r2SCAN+rVV10 predicts that NpNBr (No. 166) has an average electron effective mass of 1.20 m_e.

r2SCAN+rVV10 gives C16H10F10KNO (No. 2) an average electron effective mass of 0.91 m_e.

DFT-r2SCAN gives the lithium yttrium rhenium nitride Li2YReN4 (No. 5) an average electron effective mass of 1.50 m_e.

r2SCAN+U predicts that Ta2VO6 (P-31m) has an average electron effective mass of 4.00 m_e.

r2SCAN+rVV10 gives YAuTe2 (R3m) an average electron effective mass of 0.47 m_e.

r2SCAN+U+rVV10 predicts that the sodium indium vanadium bromide Na2InVBr6 (No. 1) has an average electron effective mass of 2.90 m_e.

r2SCAN+U predicts that (VO)3(AsO4)2·2H2O (No. 2) has an average electron effective mass of 3.10 m_e.

DFT-r2SCAN gives SrAl2SiO3N2 (P212121) an average electron effective mass of 0.40 m_e.